Computed values

DFT-HSE06 gives a Si dangling bond (backed by two Ge and one O) with added O near the interface of HfO2/SiO2 on Si0.75Ge0.25(001) strained to Si (0.4 Å into the Si0.75Ge0.25 from interface 4, the lower (001) face of Si0.75Ge0.25 against SiO2) (remark: one site in one model; the site was built around H, so may be tight; a lower structure may be missing; not checked against measurements) an O binding energy at fixed charge state q = +1 (free-atom reference, positive = bound) of 5.68 eV and an O binding energy at fixed charge state q = 0 (free-atom reference, positive = bound) of 5.67 eV.